orthorhombic copper chromium oxide (CuCr2O7) (space group Cmcm) by r2SCAN+U → calculated E_g^dir 1.18 eV
orthorhombic Rb2GaB5O10·4H2O (space group C2221) by DD-r2SCANH with spin-orbit coupling → calculated bandgap energy 9.68 eV